First-principles data

## B1 BaSe
SCAN results
formation energy from the elements: -2.35 eV/atom
experiment: formation enthalpy = -378.7 kJ/mol (single crystal, 298.15 K, re-evaluated early data, solution calorimetry)

## double perovskite Cs₂TlAgBr₆
BLYP results
formation energy from the elements: -1.07 eV/atom

## SmAlO₃ perovskite
DFT-HSE06 results
formation energy from the elements: -3.43 eV/atom
experiment: formation enthalpy = -1790 kJ/mol (perovskite, 298 K)

## hexagonal CaMg₂ (P6₃/mmc)
DFT-r2SCAN results
formation energy from the elements: -0.13 eV/atom
experiment: formation enthalpy = -40.2 kJ/mol (Laves phase, 298 K, Sn solution calorimetry)

## ScAlO3 perovskite (Pnma)
B3LYP results
formation energy from the elements: -3.60 eV/atom

## Cu2MnAl Heusler alloy (Fm-3m)
MS2 results
formation energy from the elements: -0.19 eV/atom

## rhombohedral CdCl₂ (R3̄m)
PBE0 results
formation energy from the elements: -1.25 eV/atom
experiment: formation enthalpy = -93 kcal/mol (291 K)

## orthorhombic Cu₂CdGeS₄
PBE0 results
formation energy from the elements: -0.55 eV/atom